Computed values

Formula	System	Theory	Remark	Result
CoSi<sub>2</sub>(110) slab with Co/Si termination and a CH adsorbate layer	in-plane cell area 1.21 nm²	RPBE//rev-vdW-DF2	not checked against measurements; the surface itself rearranges	mean formation energy per adsorbate (9.9 per nm², against CH4(g) and H2(g)) 1.72 eV; mean formation energy per adsorbate (12.4 per nm², against CH4(g) and H2(g)) 2.12 eV
SiH* on Si-terminated PtSi(011) (axis setting b < a < c)	in-plane cell area 1.58 nm²	optB88-vdW//rev-vdW-DF2	not checked against measurements	mean formation energy per adsorbate (0.6 per nm², against SiH4(g) and H2(g)) -0.19 eV; mean formation energy per adsorbate (2.5 per nm², against SiH4(g) and H2(g)) -0.37 eV; mean formation energy per adsorbate (5.1 per nm², against SiH4(g) and H2(g)) -0.36 eV; mean formation energy per adsorbate (7.6 per nm², against SiH4(g) and H2(g)) -0.37 eV; mean formation energy per adsorbate (10.1 per nm², against SiH4(g) and H2(g)) -0.38 eV; mean formation energy per adsorbate (11.4 per nm², against SiH4(g) and H2(g)) -0.29 eV
an adlayer of CN on Si-terminated ZrSi2(021) (axes c < a < b)	0.92 nm² cell	rev-vdW-DF2	not checked against measurements; the surface itself rearranges; may be far too high, as forms that rebuild the surface were set aside	mean formation energy per adsorbate (15.3 per nm², against CH4(g), NH3(g) and H2(g)) 2.37 eV
adlayer of Cp on Si-terminated HfSi(210) (axes b < c < a)	in-plane cell area 2.14 nm²	rev-vdW-DF2	not checked against measurements	mean formation energy per adsorbate (3.3 per nm², against CH4(g) and H2(g)) 4.64 eV; mean formation energy per adsorbate (3.7 per nm², against CH4(g) and H2(g)) 4.71 eV
Si-terminated Mo<sub>5</sub>Si<sub>3</sub>(110) with an adlayer of (CH<sub>3</sub>)<sub>3</sub>CN	in-plane cell area 1.68 nm²	r²SCAN+rVV10//rev-vdW-DF2	not checked against measurements; the surface itself rearranges; a forced packing, past saturation	mean formation energy per adsorbate (4.8 per nm², against CH4(g), NH3(g) and H2(g)) 3.07 eV
F/Al<sub>3</sub>Ti(110) adlayer system with atomic F on the Al termination	in-plane cell area 1.4 nm²	optB88-vdW//rev-vdW-DF2	not checked against measurements; the surface itself rearranges	mean formation energy per adsorbate (12.9 per nm², against F2(g)) -4.55 eV; mean formation energy per adsorbate (17.1 per nm², against F2(g)) -4.50 eV
atomic Al adsorbed on Al/Co-terminated CoAl(110)	in-plane cell area 0.91 nm²	optB88-vdW//rev-vdW-DF2	not checked against measurements	mean formation energy per adsorbate (14.3 per nm², against Al(s)) -0.52 eV; mean formation energy per adsorbate (15.4 per nm², against Al(s)) -0.45 eV
Ta/ε-TaN(10-11) (atomic adlayer, N-terminated substrate)	in-plane cell area 1.12 nm²	optB88-vdW//rev-vdW-DF2	not checked against measurements; lies above a mixture of thinner and denser layers in rev-vdW-DF2	mean formation energy per adsorbate (3.6 per nm², against Ta(s)) 0.90 eV; mean formation energy per adsorbate (5.4 per nm², against Ta(s)) 0.81 eV; mean formation energy per adsorbate (7.1 per nm², against Ta(s)) 0.74 eV; mean formation energy per adsorbate (8.9 per nm², against Ta(s)) 0.66 eV; mean formation energy per adsorbate (10.7 per nm², against Ta(s)) 0.57 eV; mean formation energy per adsorbate (12.5 per nm², against Ta(s)) 0.51 eV
an adlayer of atomic Al on Ir(211)	1.09 nm² cell	RPBE//rev-vdW-DF2	not checked against measurements; lies above a mixture of thinner and denser layers in rev-vdW-DF2	mean formation energy per adsorbate (9.1 per nm², against Al(s)) -1.55 eV; mean formation energy per adsorbate (11.9 per nm², against Al(s)) -1.35 eV; mean formation energy per adsorbate (12.8 per nm², against Al(s)) -1.24 eV
SiF adlayer on the Si-terminated C54 TiSi<sub>2</sub>(111) surface	in-plane cell area 1.36 nm²	optB88-vdW//rev-vdW-DF2	not checked against measurements; the surface itself rearranges; at best metastable in rev-vdW-DF2	mean formation energy per adsorbate (13.2 per nm², against HF(g), SiH4(g) and H2(g)) -1.02 eV
NH adsorbed on Si-terminated tetragonal MoSi<sub>2</sub>(112)	in-plane cell area 1.24 nm²	RPBE//rev-vdW-DF2	not checked against measurements; the surface itself rearranges; at best metastable in rev-vdW-DF2; a forced packing, past saturation	mean formation energy per adsorbate (17.7 per nm², against NH3(g) and H2(g)) 0.64 eV; mean formation energy per adsorbate (19.4 per nm², against NH3(g) and H2(g)) 0.97 eV
an adlayer of OH on Mo(321)	1.11 nm² cell	RPBE//rev-vdW-DF2	-	mean formation energy per adsorbate (12.6 per nm², against H2O(g) and H2(g)) -0.83 eV; mean formation energy per adsorbate (14.4 per nm², against H2O(g) and H2(g)) -0.75 eV
C/θ-CuAl<sub>2</sub>(001) adlayer system with atomic C on the Al termination	in-plane cell area 1.46 nm²	rev-vdW-DF2	not checked against measurements; the surface itself rearranges; lies above a mixture of thinner and denser layers in rev-vdW-DF2	mean formation energy per adsorbate (5.5 per nm², against CH4(g) and H2(g)) 1.90 eV
an adlayer of acac on Rh(111)	1.57 nm² cell, acac: acetylacetonate	RPBE//rev-vdW-DF2	not checked against measurements	mean formation energy per adsorbate (0.6 per nm², against CH4(g), H2O(g) and H2(g)) 6.69 eV; mean formation energy per adsorbate (1.3 per nm², against CH4(g), H2O(g) and H2(g)) 6.73 eV; mean formation energy per adsorbate (1.9 per nm², against CH4(g), H2O(g) and H2(g)) 6.79 eV; mean formation energy per adsorbate (2.5 per nm², against CH4(g), H2O(g) and H2(g)) 7.05 eV; mean formation energy per adsorbate (3.2 per nm², against CH4(g), H2O(g) and H2(g)) 7.19 eV; mean formation energy per adsorbate (4.5 per nm², against CH4(g), H2O(g) and H2(g)) 7.80 eV
adlayer of MeCp on Sc/Si-terminated ScSi(010) (axes c < a < b)	in-plane cell area 1.6 nm²	RPBE//rev-vdW-DF2	not checked against measurements	mean formation energy per adsorbate (0.6 per nm², against CH4(g) and H2(g)) 6.03 eV; mean formation energy per adsorbate (1.3 per nm², against CH4(g) and H2(g)) 6.07 eV; mean formation energy per adsorbate (1.9 per nm², against CH4(g) and H2(g)) 6.21 eV; mean formation energy per adsorbate (2.5 per nm², against CH4(g) and H2(g)) 6.38 eV; mean formation energy per adsorbate (3.1 per nm², against CH4(g) and H2(g)) 6.73 eV; mean formation energy per adsorbate (4.4 per nm², against CH4(g) and H2(g)) 7.38 eV
atomic C adsorbed on Si-terminated RhSi(011) (MnP structure type, axes b < a < c)	in-plane cell area 1.58 nm²	r²SCAN+rVV10//rev-vdW-DF2	not checked against measurements	mean formation energy per adsorbate (0.6 per nm², against CH4(g) and H2(g)) 3.09 eV; mean formation energy per adsorbate (2.5 per nm², against CH4(g) and H2(g)) 3.04 eV